compound; case; theory; remark; result
aqueous-phase oxidation of SiHF₂-H at the Si-H bond by the HO₂⁻ anion; extra explicit H2O: 3, etchant: 1 mol/L, reaction type: multistep oxidation; ωB97M-V/C-PCM//B3LYP-D4; "this method missed its lab check; in ωB97M-V/SMD it lies below a neighboring minimum, so is no barrier from that side"; TS2 free energy vs. free reactants (2 H transfers, 25 °C) 0.1 kJ/mol
surface decomposition of SiH₃Br* to SiH₃* + Br* on the Si termination of NbSi₂(101̄2); -; RPBE//rev-vdW-DF2; it probably has a faster way to split; "activation energy (Ea) relative to the adsorbed reactant state 0.14 eV; transition-state energy referenced to the vapour-phase reactant -0.09 eV"
NH₂CH₂CH₂N on the mixed aluminum/nickel-terminated NiAl (110) surface; -; r2SCAN+rVV10//rev-vdW-DF2; the same calculation in rev-vdW-DF2 missed its lab check; formation energy w.r.t. NH₃(g) + CH₄(g) + H₂(g) 1.35 eV
amorphous Si3N4 with 4.3 F and 4.3 NH per nm²; "etch step (*N)SiF3 + HCl(g) → *NH + SiClF3(g) (HCl breaking the last Si-N back bond; once the site has reacted with 2 HF), at the Si that starts bonded to F at 1.57, F at 1.57, F at 1.58 and N at 1.68 Å, whose 1.68 Å bond breaks, 1.16 nm² cell"; HSE06-D3(BJ)//r2SCAN+rVV10; "not checked against measurements; one patch of a glass that a learned potential made; one site of one small amorphous model; the reference surface relaxed to a lower form; the surface is metastable, as it has a lower form"; reactant adsorption energy (negative if bound) -0.35 eV